1. Li4MoO5 (P-1), H substituting for O (site 2 of 5), 1 in 20: PBEsol net spin moment of the cell 1 μB
2. Sr2ScRuO6 (C2/m), neutral Sc-on-Sr antisite defect, 30-atom cell: r2SCAN+D3(BJ) (remark: not the ground state) net spin moment of the cell 8 μB, largest spin moment on one atom 1.585 μB
3. Cu2CdSiS4 (I-42m), Bi substituting for Cd, 1 in 5: mBEEF net spin moment of the cell 1 μB, largest spin moment on one atom 0.353 μB
4. Ca3RuO6 (R-3), neutral Cu interstitial, 40-atom cell: TM net spin moment of the cell 9.003 μB, largest spin moment on one atom 1.713 μB
5. potassium tantalate (KTaO3) (Pm-3m), Re on the Ta site, 1 in 7: r2SCAN net spin moment of the cell 2 μB, largest spin moment on one atom 1.394 μB
6. ordered In0.2Al0.8N (Imm2), neutral vacancy on the Al sublattice (site 1 of 2), 50-atom cell: r2SCAN net spin moment of the cell 3 μB, largest spin moment on one atom 0.543 μB
7. Ga4Al2N5P (Cm), neutral vacancy on the N sublattice (site 3 of 5), 36-atom cell: AM05 (remark: doubtful) net spin moment of the cell 0.406 μB, largest spin moment on one atom 0.038 μB
8. KNa2YI6 (R3), neutral H interstitial, 30-atom cell: PBEsol net spin moment of the cell 1 μB, largest spin moment on one atom 0.135 μB
9. molybdenum tetrabromide (MoBr4) (C2/m), neutral vacancy on the Br sublattice (site 1 of 3), 30-atom cell: r2SCAN net spin moment of the cell 9 μB, largest spin moment on one atom 1.722 μB
10. rock salt aluminum nitride, Cl on the N site, 12.5% Cl: r2SCAN (remark: doubtful) net spin moment of the cell 0.433 μB, largest spin moment on one atom 0.056 μB
11. La3InO6 (Cmc2_1), Cd on the In site, 1 in 4: r2SCAN net spin moment of the cell 1 μB, largest spin moment on one atom 0.532 μB
12. Mg5MnS6 (C2/m), Se on the S site (site 1 of 2), 4.17% Se: PBEsol net spin moment of the cell 20 μB, largest spin moment on one atom 4.332 μB
13. BeCN2 (I-42d), B on the Be site, 1 in 12: PBEsol net spin moment of the cell 1 μB, largest spin moment on one atom 0.052 μB
14. Ba2CaMnO6 (Fm-3m), Ru substituting for Mn, 1 in 4: HSEsol net spin moment of the cell 6.483 μB, largest spin moment on one atom 2.253 μB
15. manganese carbonate (MnCO3) (P2/c), neutral vacancy on the C sublattice, 40-atom cell: TASK (remark: not the ground state) net spin moment of the cell 36 μB, largest spin moment on one atom 4.671 μB
16. magnesium acetylide (MgC2) (P4_2/mnm), Ag on the Mg site, 1 in 16: PBEsol net spin moment of the cell 1 μB, largest spin moment on one atom 0.342 μB
17. pyrite-type magnesium peroxide, P on the Mg site, 1 in 8: DD-RSH-CAM net spin moment of the cell 3 μB, largest spin moment on one atom 0.624 μB
18. WCrMn4 (F-43m), neutral Mn-on-W antisite, 24-atom cell: TM (remark: doubtful) net spin moment of the cell 0.532 μB
19. FrMnSb (P4/nmm), neutral vacancy on the Sb sublattice, 24-atom cell: r2SCAN (remark: doubtful) net spin moment of the cell 0.333 μB, largest spin moment on one atom 4.572 μB
20. Fe2TlSe2 (I4/mmm), Cu substituting for Fe, 1 in 10: HSE06 net spin moment of the cell 32 μB, largest spin moment on one atom 3.418 μB
21. BaMg2Sb2 (C2/c), Se on the Sb site, 1 in 16: r2SCAN (remark: doubtful) net spin moment of the cell 0.995 μB
22. Cd6STe5 (C222), Sb substituting for Te (site 1 of 3), 1 in 20: r2SCAN net spin moment of the cell 1 μB, largest spin moment on one atom 0.287 μB
23. magnesium telluride (MgTe) (F-43m), Br on the Te site, 1 in 27: PBEsol (remark: doubtful: the moment doesn't fit the electron count, so bands are partly filled on this k-mesh) net spin moment of the cell 0.725 μB, largest spin moment on one atom 0.011 μB
24. K3Ta2BiO9 (P-3m1), Hf on the Ta site, 1 in 4: optB88-vdW (remark: doubtful) net spin moment of the cell 0.211 μB, largest spin moment on one atom 0.025 μB
25. ZrSnS4 (Pmn21), Mo substituting for Sn, 1 in 4: r2SCAN+rVV10 (remark: doubtful) net spin moment of the cell 0.224 μB, largest spin moment on one atom 0.221 μB
26. ScSbNi2O6 (R3), Zn on the Ni site (site 2 of 2), 1 in 8: PBEsol net spin moment of the cell 1.999 μB, largest spin moment on one atom 1.428 μB
27. Fe2CoGa (P4/mmm), neutral N interstitial, 32-atom cell: HISS net spin moment of the cell 60.46 μB, largest spin moment on one atom 3.151 μB
28. Co2FeAl (Fm-3m), Sb on the Fe site, 1 in 8: HSEsol net spin moment of the cell 37.06 μB, largest spin moment on one atom 3.193 μB
29. ordered In2S1.5Se1.5 (Cm), neutral vacancy on the In sublattice (site 1 of 4), 30-atom cell: r2SCAN+D4 net spin moment of the cell 1 μB, largest spin moment on one atom 0.396 μB
30. copper selenate (CuSeO4) (P-1), F on the O site (site 2 of 4), 1 in 24: PBEsol (remark: doubtful: two programs disagree under PBEsol) net spin moment of the cell 5 μB
31. lithium niobate (LiNbO3) (Pm), P on the O site (2-fold site), 1 in 18: LAK net spin moment of the cell 1 μB, largest spin moment on one atom 0.343 μB
32. NiCO5 (P1), neutral O interstitial, 35-atom cell: LDA+U (remark: doubtful: a missing or small moment may come from starting with too little spin, or none) net spin moment of the cell 9.999 μB